Simulation summary

[GGA-PBEsol] TaNbN2 in P-6m2, #187, (11-20)-oriented surface, 5.9 Å thick layer: calculated E_gap = 0.00 eV
[HSE] HfPd2Au in P4/mmm, #123, (110)-oriented surface, 12.1 Å thick layer: calculated E_gap = 0.00 eV
[rev-vdW-DF2] Ti3Ir2Zn3 in P-62m, #189, (10-10)-oriented surface, 18.1 Å thick layer: calculated E_gap = 0.00 eV
[HISS] Sc6Ru5Co in Immm: calculated E_gap = 0.00 eV
[HSE] PuTe in Fm-3m: calculated E_gap = 0.00 eV
[HSE] Sc4Au3Ge in R-3m, #166, (10-10)-oriented surface, 6.8 Å thick layer: calculated E_gap = 0.00 eV
[HSE03] Mn3Pt2Ni5 in Pmmm, #47, (110)-oriented surface, 6.3 Å thick layer: calculated E_gap = 0.00 eV
[HSE] In4PSb3 in R3m, #160, (11-20)-oriented surface, 4.5 Å thick layer: calculated E_gap = 1.81 eV
[HSE12s] SrFe2NAs in Cmcm, #63: calculated E_gap = 0.00 eV
[vdW-DF-C09] ScAsO4 in P21/c: calculated E_gap = 1.83 eV
[GGA-PBEsol] Pd13Sn2 in P-1, #2, (100)-oriented surface, 9.0 Å thick layer: calculated E_gap = 0.00 eV
[r²SCAN] Ba3Au in Cmcm, #63, (110)-oriented surface, 8.4 Å thick layer: calculated E_gap = 0.00 eV